| Compound | System | Theory | Remark | Result |
|---|---|---|---|---|
| Ge-substituted wurtzite ZnO (cation-site fraction 4.17%) with compensating cation vacancies (cation-site fraction 4.17%) | unstressed single-domain crystal, disorder represented by a single Zn<sub>44</sub>Ge<sub>2</sub>O<sub>48</sub> quasirandom cell | PBEsol | not checked against measurements; the gap is narrow, which makes responses unsure | 33 component of the piezoelectric stress tensor e 1.21 C/m²; 31 component of the piezoelectric stress tensor e -0.64 C/m²; 15 component of the piezoelectric stress tensor e -0.46 C/m²; thin-film piezoelectric stress constant e31,f (clamped) -1.23 C/m² |
| gallium-doped Hf<sub>0.5</sub>Zr<sub>0.5</sub>O<sub>2</sub> in the polar Pca2_1 phase, Ga on 12.5% of cation sites with compensating V_O on 3.12% of O sites | film orientation (111), biaxial strain +2%, alloy model: one Hf<sub>14</sub>Zr<sub>14</sub>Ga<sub>4</sub>O<sub>62</sub> SQS, domain state: single, tensor axes: 1 = long axis, 3 = P direction from the fluorite reference | r2SCAN+rVV10 | not checked against measurements; the polar phase is strongly distorted | 33 component of the piezoelectric stress tensor e -1.53 C/m²; 31 component of the piezoelectric stress tensor e -1.78 C/m²; 32 component of the piezoelectric stress tensor e -1.69 C/m²; 15 component of the piezoelectric stress tensor e -0.21 C/m²; 24 component of the piezoelectric stress tensor e 0.87 C/m² |
| polar orthorhombic (Pca21) HfO2 with Mg on 6.25% of the cation sites and compensating vacancies on 3.12% of the O sites | (111) film at 0% biaxial strain, one quasi-random Hf30Mg2O62 cell, single domain, axis 1 the long one and 3 along the polarization as counted from fluorite | LDA | not checked against measurements | 33 component of the piezoelectric stress tensor e -1.04 C/m²; 31 component of the piezoelectric stress tensor e -0.62 C/m²; 32 component of the piezoelectric stress tensor e -1.04 C/m²; 15 component of the piezoelectric stress tensor e 0.03 C/m²; 24 component of the piezoelectric stress tensor e 0.70 C/m² |
| In-substituted wurtzite Zn<sub>0.67</sub>Mg<sub>0.33</sub>O (cation-site fraction 8.33%) with compensating cation vacancies (cation-site fraction 4.17%) | unstressed single-domain crystal, disorder represented by a single Zn<sub>26</sub>Mg<sub>16</sub>In<sub>4</sub>O<sub>48</sub> quasirandom cell | r2SCAN | not checked against measurements | 33 component of the piezoelectric stress tensor e 2.37 C/m²; 31 component of the piezoelectric stress tensor e -0.49 C/m²; 15 component of the piezoelectric stress tensor e -0.35 C/m²; thin-film piezoelectric stress constant e31,f (clamped) -2.65 C/m² |
| Zn-Hf co-doped wurtzite AlN with 16.7% Zn and 16.7% Hf on the cation sites | single-domain (0001) epitaxial film, +3% biaxial strain, alloy modeled by one Al<sub>32</sub>Zn<sub>8</sub>Hf<sub>8</sub>N<sub>48</sub> SQS | PBEsol | not checked against measurements | 33 component of the piezoelectric stress tensor e 3.23 C/m²; 31 component of the piezoelectric stress tensor e -0.53 C/m²; 15 component of the piezoelectric stress tensor e -0.13 C/m²; thin-film piezoelectric stress constant e31,f (clamped) -2.66 C/m² |
| polar orthorhombic (Pca21) ZrO2 with Mg on 3.12% of the cation sites and compensating vacancies on 1.56% of the O sites | (111) film at -3% biaxial strain, one quasi-random Zr31MgO63 cell, single domain, axis 1 the long one and 3 along the polarization as counted from fluorite | r2SCAN+rVV10 | not checked against measurements | 33 component of the piezoelectric stress tensor e -2.65 C/m²; 31 component of the piezoelectric stress tensor e -1.03 C/m²; 32 component of the piezoelectric stress tensor e -2.29 C/m²; 15 component of the piezoelectric stress tensor e -0.15 C/m²; 24 component of the piezoelectric stress tensor e 0.77 C/m² |
| polar o-phase (Pca21) Hf<sub>0.75</sub>Zr<sub>0.25</sub>O<sub>2</sub> containing uncompensated O vacancies at a site concentration of 6.25% | stress-free, one Hf<sub>24</sub>Zr<sub>8</sub>O<sub>60</sub> SQS, monodomain, 1 = long axis, 3 = polarization direction with fluorite as the nonpolar reference | HSE06 | not checked against measurements | 33 component of the piezoelectric stress tensor e -1.58 C/m²; 31 component of the piezoelectric stress tensor e -1.43 C/m²; 32 component of the piezoelectric stress tensor e -1.33 C/m²; 15 component of the piezoelectric stress tensor e -0.17 C/m²; 24 component of the piezoelectric stress tensor e 0.54 C/m² |
| wurtzite Al0.75Sc0.25N with Ca on 8.33% of the cation sites and Zr on 8.33% of the cation sites | stress-free, one quasi-random Al28Sc12Zr4Ca4N48 cell, single domain | LDA | not checked against measurements | 33 component of the piezoelectric stress tensor e 3.08 C/m²; 31 component of the piezoelectric stress tensor e -0.84 C/m²; 15 component of the piezoelectric stress tensor e -0.28 C/m²; thin-film piezoelectric stress constant e31,f (clamped) -3.39 C/m² |
| scandium-doped Hf<sub>0.5</sub>Zr<sub>0.5</sub>O<sub>2</sub> in the polar Pca2_1 phase, Sc on 12.5% of cation sites with compensating V_O on 3.12% of O sites | film orientation (001), biaxial strain 0%, alloy model: one Hf<sub>14</sub>Zr<sub>14</sub>Sc<sub>4</sub>O<sub>62</sub> SQS, domain state: single, tensor axes: 1 = long axis, 3 = P direction from the fluorite reference | r2SCAN+rVV10 | not checked against measurements; functionals disagree widely | 33 component of the piezoelectric stress tensor e -0.46 C/m² |
| Ga-substituted wurtzite Al<sub>0.67</sub>Sc<sub>0.33</sub>N (8.33% cation-site substitution) | single-domain (0001) epitaxial film, +1% biaxial strain, alloy modeled by one Al<sub>28</sub>Sc<sub>16</sub>Ga<sub>4</sub>N<sub>48</sub> SQS | r2SCAN+rVV10 | not checked against measurements | 33 component of the piezoelectric stress tensor e 2.84 C/m²; 31 component of the piezoelectric stress tensor e -0.71 C/m²; 15 component of the piezoelectric stress tensor e -0.18 C/m²; thin-film piezoelectric stress constant e31,f (clamped) -2.70 C/m² |
| gadolinium-doped ZrO<sub>2</sub> in the polar Pca2_1 phase, Gd on 12.5% of cation sites with compensating V_O on 3.12% of O sites | film orientation (001), biaxial strain 0%, alloy model: one Zr<sub>28</sub>Gd<sub>4</sub>O<sub>62</sub> SQS, domain state: single, tensor axes: 1 = long axis, 3 = P direction from the fluorite reference | LDA | not checked against measurements; a more distorted form of the stress-free polar phase is lower | 33 component of the piezoelectric stress tensor e -0.77 C/m²; 31 component of the piezoelectric stress tensor e 2.80 C/m²; 32 component of the piezoelectric stress tensor e -0.90 C/m²; 15 component of the piezoelectric stress tensor e 0.20 C/m²; 24 component of the piezoelectric stress tensor e 1.04 C/m² |
| europium-doped HfO<sub>2</sub> in the polar Pca2_1 phase, Eu on 6.25% of cation sites with compensating V_O on 1.56% of O sites | stress-free, one Hf<sub>30</sub>Eu<sub>2</sub>O<sub>63</sub> SQS, monodomain, 1 = long axis, 3 = polarization direction with fluorite as the nonpolar reference | r2SCAN+rVV10 | not checked against measurements | 33 component of the piezoelectric stress tensor e -1.45 C/m²; 31 component of the piezoelectric stress tensor e -1.45 C/m²; 32 component of the piezoelectric stress tensor e -1.48 C/m²; 15 component of the piezoelectric stress tensor e -0.21 C/m²; 24 component of the piezoelectric stress tensor e 0.60 C/m² |
| In-substituted wurtzite Al<sub>0.67</sub>Sc<sub>0.33</sub>N (8.33% cation-site substitution) | unstressed single-domain crystal, disorder represented by a single Al<sub>28</sub>Sc<sub>16</sub>In<sub>4</sub>N<sub>48</sub> quasirandom cell | r2SCAN | not checked against measurements | 33 component of the piezoelectric stress tensor e 2.25 C/m²; 31 component of the piezoelectric stress tensor e -0.67 C/m²; 15 component of the piezoelectric stress tensor e -0.26 C/m²; thin-film piezoelectric stress constant e31,f (clamped) -2.01 C/m² |
| cation-codoped polar orthorhombic ZrO<sub>2</sub> containing Al (6.25% of cation sites) and Ta (6.25% of cation sites) | stress-free, one Zr<sub>28</sub>Al<sub>2</sub>Ta<sub>2</sub>O<sub>64</sub> SQS, monodomain, 1 = long axis, 3 = polarization direction with fluorite as the nonpolar reference | PBEsol | not checked against measurements | 33 component of the piezoelectric stress tensor e -1.74 C/m²; 31 component of the piezoelectric stress tensor e -2.30 C/m²; 32 component of the piezoelectric stress tensor e -2.00 C/m²; 15 component of the piezoelectric stress tensor e -0.38 C/m²; 24 component of the piezoelectric stress tensor e 0.89 C/m² |
| Sc-substituted wurtzite GaN (16.7% cation-site substitution) | unstressed single-domain crystal, disorder represented by a single Ga<sub>40</sub>Sc<sub>8</sub>N<sub>48</sub> quasirandom cell | PBEsol | not checked against measurements | 33 component of the piezoelectric stress tensor e 1.16 C/m²; 31 component of the piezoelectric stress tensor e -0.48 C/m²; 15 component of the piezoelectric stress tensor e -0.28 C/m²; thin-film piezoelectric stress constant e31,f (clamped) -0.92 C/m² |
| barium-doped Hf<sub>0.25</sub>Zr<sub>0.75</sub>O<sub>2</sub> in the polar Pca2_1 phase, Ba on 6.25% of cation sites with compensating V_O on 3.12% of O sites | stress-free, one Zr<sub>23</sub>Hf<sub>7</sub>Ba<sub>2</sub>O<sub>62</sub> SQS, monodomain, 1 = long axis, 3 = polarization direction with fluorite as the nonpolar reference | HSE06 | not checked against measurements | 33 component of the piezoelectric stress tensor e -1.46 C/m²; 31 component of the piezoelectric stress tensor e -1.94 C/m²; 32 component of the piezoelectric stress tensor e -2.19 C/m²; 15 component of the piezoelectric stress tensor e -0.57 C/m²; 24 component of the piezoelectric stress tensor e 0.37 C/m² |
| aluminum-doped ZrO<sub>2</sub> in the polar Pca2_1 phase, Al on 6.25% of cation sites with compensating V_O on 1.56% of O sites | film orientation (111), biaxial strain 0%, alloy model: one Zr<sub>30</sub>Al<sub>2</sub>O<sub>63</sub> SQS, domain state: single, tensor axes: 1 = long axis, 3 = P direction from the fluorite reference | r2SCAN | not checked against measurements; functionals disagree widely | 33 component of the piezoelectric stress tensor e -1.15 C/m² |
| polar orthorhombic (Pca21) ZrO2 with Zn on 3.12% of the cation sites and compensating vacancies on 1.56% of the O sites | stress-free, one quasi-random Zr31ZnO63 cell, single domain, axis 1 the long one and 3 along the polarization as counted from fluorite | r2SCAN+rVV10 | not checked against measurements | 33 component of the piezoelectric stress tensor e -1.52 C/m²; 31 component of the piezoelectric stress tensor e -1.62 C/m²; 32 component of the piezoelectric stress tensor e -1.93 C/m²; 15 component of the piezoelectric stress tensor e -0.22 C/m²; 24 component of the piezoelectric stress tensor e 0.68 C/m² |
| wurtzite AlN with Gd on 16.7% of the cation sites | (0001) film at +2% biaxial strain, one quasi-random Al40Gd8N48 cell, single domain | r2SCAN+rVV10 | not checked against measurements | 33 component of the piezoelectric stress tensor e 1.96 C/m²; 31 component of the piezoelectric stress tensor e -0.59 C/m²; 15 component of the piezoelectric stress tensor e -0.26 C/m²; thin-film piezoelectric stress constant e31,f (clamped) -1.38 C/m² |
| Ca-substituted wurtzite ZnO (8.33% cation-site substitution) | single-domain (0001) epitaxial film, 0% biaxial strain, alloy modeled by one Zn<sub>44</sub>Ca<sub>4</sub>O<sub>48</sub> SQS | LDA | not checked against measurements | 33 component of the piezoelectric stress tensor e 1.47 C/m²; 31 component of the piezoelectric stress tensor e -0.67 C/m²; 15 component of the piezoelectric stress tensor e -0.50 C/m²; thin-film piezoelectric stress constant e31,f (clamped) -1.56 C/m² |
| polar o-phase (Pca21) ZrO<sub>2</sub> containing uncompensated O vacancies at a site concentration of 3.12% | (001) film, biaxial misfit strain 0%, Zr<sub>32</sub>O<sub>62</sub> computational cell, one domain, axis 1 longest, P defined relative to fluorite and pointing along axis 3 | LDA | not checked against measurements | 33 component of the piezoelectric stress tensor e -2.17 C/m²; 31 component of the piezoelectric stress tensor e -1.10 C/m²; 32 component of the piezoelectric stress tensor e -1.66 C/m²; 15 component of the piezoelectric stress tensor e -0.18 C/m²; 24 component of the piezoelectric stress tensor e 0.75 C/m² |
| In-substituted wurtzite Al<sub>0.75</sub>Sc<sub>0.25</sub>N (12.5% cation-site substitution) | unstressed single-domain crystal, disorder represented by a single Al<sub>30</sub>Sc<sub>12</sub>In<sub>6</sub>N<sub>48</sub> quasirandom cell | r2SCAN+rVV10 | not checked against measurements | 33 component of the piezoelectric stress tensor e 2.03 C/m²; 31 component of the piezoelectric stress tensor e -0.69 C/m²; 15 component of the piezoelectric stress tensor e -0.31 C/m²; thin-film piezoelectric stress constant e31,f (clamped) -1.72 C/m² |
| Li-Ti co-doped wurtzite AlN with 4.17% Li and 8.33% Ti on the cation sites | unstressed single-domain crystal, disorder represented by a single Al<sub>42</sub>Ti<sub>4</sub>Li<sub>2</sub>N<sub>48</sub> quasirandom cell | r2SCAN+rVV10 | not checked against measurements | 33 component of the piezoelectric stress tensor e 1.64 C/m²; 31 component of the piezoelectric stress tensor e -0.57 C/m²; 15 component of the piezoelectric stress tensor e -0.27 C/m²; thin-film piezoelectric stress constant e31,f (clamped) -1.14 C/m² |
| Mg-Si co-doped wurtzite AlN with 8.33% Mg and 8.33% Si on the cation sites | single-domain (0001) epitaxial film, -1% biaxial strain, alloy modeled by one Al<sub>40</sub>Mg<sub>4</sub>Si<sub>4</sub>N<sub>48</sub> SQS | PBEsol | not checked against measurements | 33 component of the piezoelectric stress tensor e 1.38 C/m²; 31 component of the piezoelectric stress tensor e -0.68 C/m²; 15 component of the piezoelectric stress tensor e -0.42 C/m²; thin-film piezoelectric stress constant e31,f (clamped) -1.09 C/m² |
| La-substituted wurtzite AlN (16.7% cation-site substitution) | single-domain (0001) epitaxial film, +3% biaxial strain, alloy modeled by one Al<sub>40</sub>La<sub>8</sub>N<sub>48</sub> SQS | PBEsol | not checked against measurements | 33 component of the piezoelectric stress tensor e 1.89 C/m²; 31 component of the piezoelectric stress tensor e -0.50 C/m²; 15 component of the piezoelectric stress tensor e -0.38 C/m²; thin-film piezoelectric stress constant e31,f (clamped) -1.28 C/m² |
| B-Y co-doped wurtzite AlN with 4.17% B and 4.17% Y on the cation sites | unstressed single-domain crystal, disorder represented by a single Al<sub>44</sub>B<sub>2</sub>Y<sub>2</sub>N<sub>48</sub> quasirandom cell | PBEsol | not checked against measurements | 33 component of the piezoelectric stress tensor e 1.62 C/m²; 31 component of the piezoelectric stress tensor e -0.63 C/m²; 15 component of the piezoelectric stress tensor e -0.36 C/m²; thin-film piezoelectric stress constant e31,f (clamped) -1.18 C/m² |
| wurtzite AlN with Sc on 12.5% of the cation sites | stress-free, one quasi-random Al42Sc6N48 cell, single domain | PBEsol | - | 33 component of the piezoelectric stress tensor e 1.92 C/m²; 31 component of the piezoelectric stress tensor e -0.69 C/m²; 15 component of the piezoelectric stress tensor e -0.32 C/m²; thin-film piezoelectric stress constant e31,f (clamped) -1.51 C/m² |
| beryllium-doped ZrO<sub>2</sub> in the polar Pca2_1 phase, Be on 3.12% of cation sites with compensating V_O on 1.56% of O sites | film orientation (111), biaxial strain +2%, alloy model: one Zr<sub>31</sub>BeO<sub>63</sub> SQS, domain state: single, tensor axes: 1 = long axis, 3 = P direction from the fluorite reference | PBEsol | not checked against measurements | 33 component of the piezoelectric stress tensor e -1.93 C/m²; 31 component of the piezoelectric stress tensor e -2.11 C/m²; 32 component of the piezoelectric stress tensor e -2.07 C/m²; 15 component of the piezoelectric stress tensor e -0.11 C/m²; 24 component of the piezoelectric stress tensor e 0.83 C/m² |
| wurtzite AlN with Be on 12.5% of the cation sites and Ge on 12.5% of the cation sites | stress-free, one quasi-random Al36Be6Ge6N48 cell, single domain | PBEsol | not checked against measurements | 33 component of the piezoelectric stress tensor e 1.37 C/m²; 31 component of the piezoelectric stress tensor e -0.55 C/m²; 15 component of the piezoelectric stress tensor e -0.31 C/m²; thin-film piezoelectric stress constant e31,f (clamped) -0.94 C/m² |
| gadolinium-doped HfO<sub>2</sub> in the polar Pca2_1 phase, Gd on 6.25% of cation sites with compensating V_O on 1.56% of O sites | film orientation (001), biaxial strain -3%, alloy model: one Hf<sub>30</sub>Gd<sub>2</sub>O<sub>63</sub> SQS, domain state: single, tensor axes: 1 = long axis, 3 = P direction from the fluorite reference | r2SCAN | not checked against measurements; functionals disagree widely | 33 component of the piezoelectric stress tensor e -0.49 C/m² |
| wurtzite AlN with B on 8.33% of the cation sites and Y on 8.33% of the cation sites | stress-free, one quasi-random Al40B4Y4N48 cell, single domain | LDA | not checked against measurements | 33 component of the piezoelectric stress tensor e 1.81 C/m²; 31 component of the piezoelectric stress tensor e -0.60 C/m²; 15 component of the piezoelectric stress tensor e -0.43 C/m²; thin-film piezoelectric stress constant e31,f (clamped) -1.30 C/m² |
| La-substituted wurtzite GaN (16.7% cation-site substitution) | single-domain (0001) epitaxial film, -3% biaxial strain, alloy modeled by one Ga<sub>40</sub>La<sub>8</sub>N<sub>48</sub> SQS | r2SCAN+rVV10 | not checked against measurements | 33 component of the piezoelectric stress tensor e 0.49 C/m²; 31 component of the piezoelectric stress tensor e -0.75 C/m²; 15 component of the piezoelectric stress tensor e -0.66 C/m²; thin-film piezoelectric stress constant e31,f (clamped) -0.93 C/m² |